Calculated properties

compound & space group & system & functional & remark & result \\
\hline
wurtzite GaN containing 25 at.% scandium relative to total cations & - & (0001) film, in-plane biaxial strain 0%, a single quasi-random Ga$_{36}$Sc$_{12}$N$_{48}$ configuration, best (lowest) unconstrained path found for reversing P in 48 f.u. & r²SCAN & not checked against measurements & ferroelectric switching barrier 92.0 meV per formula unit \\
Ca-substituted polar orthorhombic Hf$_{0.5}$Zr$_{0.5}$O$_{2}$ with Ca on 3.12% of cation sites and 1.56% of the O sites vacant to compensate it & - & (001) film with ε$_{xx}$ = ε$_{yy}$ = -3% in the film plane, one Zr$_{16}$Hf$_{15}$CaO$_{63}$ SQS supercell, all polar units switched together via the tetragonal phase & r2SCAN+rVV10 & not checked against measurements & ferroelectric switching barrier 53.3 meV per formula unit; ΔE between final and initial polarization states, E$_{final}$ − E$_{initial}$, with dopants kept on their original sites 24.3 meV per formula unit; spontaneous polarization P$_{s}$ (half the switched charge along c) 57.3 μC/cm2 \\
zincblende BAs & - & substitutional hafnium impurity at the boron site, charge state +1, Hf relaxed off-center & r2SCAN + T-matrix & not checked against measurements & resonant frequency of phonon–defect scattering 2.2 THz \\
interstitial H at the (110) twin boundary in MnP-type NiSi & - & 1.47 solute atoms per nm² & PBEsol & not checked against measurements & ΔE$_{seg}$, most stable site, referenced to the like site in bulk NiSi (negative for binding) -0.05 eV \\
bare, unpassivated (110) RuAl & - & C atom (in C4H4S; bonded to H and 2 C, and to Al and Ru of the surface) of reacted thiophene (rearranged), coverage 1.00 × 10¹⁴ cm⁻² & r2SCAN ΔSCF on r2SCAN+rVV10 geometries & its lab check passed, but had no case like this; other products may be lower & Fermi-referenced C 1s XPS binding energy calibrated to a single measured peak 284.53 eV \\
solid Mo & Im-3m & etch reaction Mo(s) + 3 Hacac(g) → Mo(acac)3(g) + 1.5 H2(g) & r2SCAN+rVV10 & - & overall reaction energy, normalised to the number of atoms removed -0.93 eV \\
ferroelectric orthorhombic HfO$_{2}$ & - & substitutional aluminum impurity at the hafnium site, charge 0, spin 1/2, about C1 symmetry, nucleus: O with 3 Hf at 2.02 to 2.10 Å, 2.8 Å from the atom with the most spin & DD-PBE0 on HSE06 geometries & a lower, rearranged state exists; the electron may be partly the host's own & ¹⁷O isotropic hyperfine coupling constant -3.10 MHz; ¹⁷O axial hyperfine parameter b with A∥ = a + 2b -3.12 MHz; C$_{Q}$(¹⁷O) -1.05 MHz; Voronoi spin population of the atom 0.016 electrons \\
gaseous NHSiMe3⁺ & - & singlet, rearranged, cation of: trimethylsilylaminyl radical & ωB97X-D3(BJ) & - & Hirshfeld atomic charge of Si 0.67 e \\
Ag self-diffusion along the Σ5 (310)[001] symmetric tilt boundary in fcc Ag & - & - & PBEsol & the same calculation in r2SCAN missed its lab check & V_Ag formation energy 0.64 eV; self-interstitial formation energy in Ag 0.33 eV \\
Si(100) 2×1 with each dimer OH-capped on one atom and H-capped on the other, the OH-capped atoms all on the same side of the row, and 0.8 F per nm² substituted for OH & - & surface unit cell of 1.18 nm² & r2SCAN+rVV10 & - & ⟨q$_{Bader}$⟩, added F, CN_Si = 1 -0.89 e; ⟨d(F–Si)⟩ for added F bonded to 1 Si 1.619 Å \\
gaseous InMe(OH) & - & name: hydroxo(methyl)indium & r2SCAN-D4//ωB97X-D3(BJ) & not checked against measurements & vertical ionization energy 7.64 eV; AIE 6.76 eV; vertical electron affinity EA_v 1.16 eV; AEA 1.54 eV; E(neutral) − E(anion) at the anion's equilibrium geometry 1.85 eV \\
bare Ru(0001) & - & reaction RuO4 → RuO3* + O* at a full inhibitor layer of 2,2,6,6-tetramethyl-3,5-heptanedione (enol) (bound by Hthd → C11H19O2* + ½ H2; 1.9 per nm²), 1.57 nm² cell, gas at 10 Pa & transition-state theory on optB88-vdW//r2SCAN+rVV10 & not checked against measurements; from a constrained structure, not a true saddle; the adsorbed precursor is ionized, so this holds only at about one per cell; the inhibitors move aside, over an unknown barrier; the top may be a constrained point on the way into the layer; with estimated vibrations & Arrhenius activation energy at 250 °C, relative to the adsorbed state 0.29 eV; log10 of the rate constant from the adsorbed state in s⁻¹ at 250 °C 9.3 \\